Simulation summary

[DFT-PBEsol] AsCoNiP in Pmm2, No. 25, 8 GPa: calculated band gap = 0.0 eV